Simulation summary

bare Cu(111), reaction RuO4 → RuO3* + O* at a full inhibitor layer of 1-octanethiol (bound by OctSH → C8H17S* + ½ H2; 6.1 per nm²), less one molecule per cell,, 1.48 nm² cell, gas at 10 Pa / transition-state theory on r2SCAN+rVV10 (remark: not checked against measurements; an unconfirmed saddle; its electronic state is in doubt; with estimated vibrations) / Arrhenius activation energy of the surface reaction starting from the adsorbed state at 250 °C 0.58 eV / log10 of the frequency factor for reaction of the adsorbed molecule in s⁻¹ at 250 °C 13.2 / lg(k/s⁻¹) for the reaction starting from the adsorbed state, 250 °C 7.6 / log10 of the reverse rate constant in s⁻¹ at 250 °C 12.7 / log10 of the forward turnover frequency in s⁻¹ at 250 °C, neglecting the reverse reaction 4.3
OH-terminated amorphous HfO$_2$ (6.7 groups/nm²) bearing O-Ru(PhEt)(Et-chd·H)* formed from Ru(PhEt)(Et-chd) and O-H*, reaction Ru(PhEt)(Et-chd·H)* + H2 → RuH(PhEt)* + Et-chd·H2, lateral cell area: 1.19 nm² / r2SCAN+rVV10 (remark: one patch of a glass that a learned potential made; the precursor's own reaction is doubtful) / newly formed Ru-H bond length in the product 1.54 Å
ruthenium (0001) surface with an ordered (2×2) oxygen adlayer in hcp hollows at 1/4 monolayer coverage, reaction Ru(EtCp)2 → C14H17Ru* + H* (by C-H scission, with the H going to the surface's O; Ru(EtCp)2 = bis(ethylcyclopentadienyl)ruthenium) at a full inhibitor layer of aniline (bound by aniline → C6H6N* + ½ H2; 4.0 per nm²), A = 1.76 nm², P = 10 Pa / transition-state theory on rev-vdW-DF2//r2SCAN+rVV10 (remark: not checked against measurements; the inhibitors move aside, over an unknown barrier; the product can fall back, so it assumes a further step that takes 1 s; with estimated vibrations) / log10 of the net rate per site in s⁻¹ at 150 °C, for this reaction in the absence of competing ones -31.2 / log10 of the net rate per site in s⁻¹ at 250 °C, for this reaction in the absence of competing ones -27.9 / log10 of the net rate per site in s⁻¹ at 350 °C, for this reaction in the absence of competing ones -25.7
amorphous SiO$_2$ with 4.1 OH/nm², reaction C6H15Si* + H2O → C6H16OSi + H* at a full inhibitor layer of butyl(dimethylamino)dimethylsilane (bound by SiMe2(nBu)(NMe2) + H* → SiC6H15* + C2H7N; 2.1 per nm²), A = 1.45 nm², P = 10 Pa / transition-state theory on rev-vdW-DF2//r2SCAN+rVV10 (remark: r2SCAN+rVV10 missed its lab check on layers' densities and losses; one patch of a glass that a learned potential made; the slab has a lower form) / Arrhenius desorption energy E$_{des}$ of the gaseous product, T = 250 °C 0.95 eV / log10 of the desorption rate constant of the gaseous product in s⁻¹ at 250 °C 9.8